With PBEsol on HSE06 geometries, we obtain for a pair made of O-site F and Hf-site Lu (F_{O}–Lu_{Hf}) in monoclinic hafnium oxide (P21/c) (charge +1, spin 1/2, on the O site with 3 Hf at a mean 2.08 Å, about C1 symmetry, nucleus: Hf with 7 O at 2.04 to 2.24 Å, 2.15 Å from the atom with the most spin) (remark: the isotropic part lacks core polarization) an isotropic ¹⁷⁷Hf hyperfine coupling a of -11.1 MHz and an axial ¹⁷⁷Hf hyperfine coupling b (A∥ = a + 2b) of -0.46 MHz.